Simulation summary

According to MACE-MPA-0 (machine-learned potential), monoclinic Al2Ga2PNSb2 in No. 3 has a K0 of 63 GPa.

According to GGA-PBEsol, Mg2SnGeN4 in Pc has a volume per atom of 12.9 Å3/atom.

According to rVV10, the (100) surface of Li2HfO3 in C2/m (4.7 Å film) (remark: doubtful: it includes the strain energy of another functional's geometry) has an E_surf of 0.82 J m⁻².

According to GGA-PBEsol, the (001) surface of monoclinic SnMgO3 in No. 12 (film 6.0 angstroms in thickness) has an electron affinity χ of 4.79 eV.

According to LDA, substitutional selenium on the bromine site (Se_Br) in a sheet of Y2C2IBr (site fraction 1/4) has an a of 3.775 Å, a b-axis length of 6.918 Å, a vertical height h between the lowest and highest atoms of 6.717 Å, a doped-site bond distance d_avg, averaged over the 3 nearest neighbours of 2.744 Å and a relative change in area per atom of 0.674 %.

At the GGA-PBE level, the (110) surface of L21 InCo2Fe (film 6.2 angstroms in thickness) shows a work function of 4.36 eV.

At the GGA-PBE level, rhombohedral Al5P4As in No. 160 (remark: without LO-TO splitting) shows a top zone-centre optical mode of 459 cm^-1.

At the PET-OMAD-S (machine-learned potential) level, the (010) surface of orthorhombic Ta2AsP in No. 44 (film 5.1 angstroms in thickness) shows an E_surf of 2.73 J m⁻².

According to optB88-vdW, the (111) surface of Ru in Fm-3m (10.9 Å film) (remark: doubtful: it includes the strain energy of another functional's geometry) has an E_surf of 2.63 J m⁻².

At the r2SCAN+D3(BJ) level, monoclinic InAgBr4 in No. 14 (remark: doubtful: it includes the strain energy of another functional's geometry) shows an E_form of -0.97 eV per atom.

At the r2SCAN+rVV10 level, NbWGe2Si2 in Cm shows a density of states N(E) averaged over approximately EF ± 0.2 eV of 0.255 states/eV per atom.

According to LDA, ScAl3 in P4/mmm (under -1.5% of biaxial strain in the (001) plane) has a density of states N(E) averaged over approximately EF ± 0.4 eV of 0.310 states/eV per atom.